{"formula": "V2NbMoO8", "sg": "Cmmm", "xc": "MS2", "magnetization M [μB/atom]": 0.38}
{"formula": "AgV3F10", "sg": "Fdd2, orthorhombic", "xc": "PBE+U", "magnetization M [μB/atom]": 0.43}